VCu2KSe4 (Pma2) was studied in r2SCAN+rVV10, where its theoretical density equals 4.29 g/cm^3, its E_compound − E_competing phases equals 20 meV atom⁻¹ and its energy of cohesion equals 3.90 eV/atom.
NiSr2H4 (C2/m) was studied in r2SCAN, where its enthalpy of formation equals -0.52 eV/atom.
K3P (P6_3/mmc) (gap: G0W0, wavelength: 589, thickness: 500) was studied in G₀W₀@r2SCAN, where its theoretical E_g (G0W0, target gap for shifting the spectrum) equals 1.10 eV.
AgTlTeO3 (Iba2) was studied in r2SCAN, where its electronic part of the relative permittivity at the r²SCAN level equals 5.42.
Within r2SCAN, Co5Mn2As (P4/mmm) is found to have a mean atomic volume of 11.8 Å3/atom.
Within PBE, from the elastic constants, ZnAuLa (Pnma) is found to have a polycrystalline P-wave velocity V_P of 3.10 km s⁻¹, a shear-wave speed in the polycrystal of 1.48 km s⁻¹ and a Debye temperature θ_D calculated from elastic constants of 171 K.
Within HSE06, Ag3BO3-II is found to have a theoretical VBM–CBM gap of 2.48 eV.
TaFeO4 (P2_1/c) was studied in r2SCAN+rVV10, where its theoretical density equals 7.55 g/cm^3, its E_compound − E_competing phases equals 25 meV atom⁻¹ and its energy of cohesion equals 6.64 eV/atom.
V3Mg2N5 (P-1) was studied in r2SCAN, where its theoretical density equals 4.91 g/cm^3, its E_compound − E_competing phases equals 87 meV atom⁻¹ and its energy of cohesion equals 5.29 eV/atom.
MnAgCsO3 (P2_1/m) was studied in r2SCAN+U, where its net magnetization equals 0.00 μB/atom.
MnRb2Se4 (I-42d) was studied in r2SCAN, where its theoretical minimum direct energy gap equals 0.95 eV.
Within r2SCAN+D4, tetragonal BiOI (P4/nmm) is found to have an enthalpy of formation of -1.08 eV/atom.
Within r2SCAN, RbCu2VO5 (P4mm) is found to have a mean atomic volume of 15.2 Å3/atom.
Within r2SCAN, wurtz-stannite SnCdLi2S4 is found to have a theoretical density of 3.39 g/cm^3, an E_compound − E_competing phases of -11 meV atom⁻¹ and an energy of cohesion of 3.43 eV/atom.
Within r2SCAN, Ir3Os6Ta (P2_1/m) is found to have an enthalpy of formation of -0.25 eV/atom.
Within r2SCAN+rVV10, CrMgSiO4 (Imma) is found to have a net magnetization of 0.00 μB/atom.
Within r2SCAN, MnO2 (Pbcn) is found to have an elastic shear modulus of 146.4 GPa and a Young's modulus (Y) of 365 GPa.
Ba2RaAsAt3 (Pmmm) was studied in r2SCAN, where its mean atomic volume equals 49.4 Å3/atom.
ThCN (C2/m) was studied in r2SCAN, where its theoretical VBM–CBM gap equals 1.64 eV.
Within r2SCAN+rVV10, SbNS2Cl6 (Immm) is found to have a theoretical density of 2.72 g/cm^3, an E_compound − E_competing phases of 72 meV atom⁻¹ and an energy of cohesion of 2.70 eV/atom.
Within r2SCAN, LaNiBN (P4/nmm) is found to have an enthalpy of formation of -1.04 eV/atom.
ordered Be3As0.5P1.5 (C2) was studied in r2SCAN, where its theoretical density equals 2.72 g/cm^3, its E_compound − E_competing phases equals -1 meV atom⁻¹ and its energy of cohesion equals 3.87 eV/atom.
Within r2SCAN+rVV10, TcRb2Br6 (Fm-3m) is found to have an elastic shear modulus of 10 GPa and a Young's modulus (Y) of 24 GPa.
BeLi3H5 (I4/mcm) was studied in r2SCAN, where its mean atomic volume equals 7.7 Å3/atom.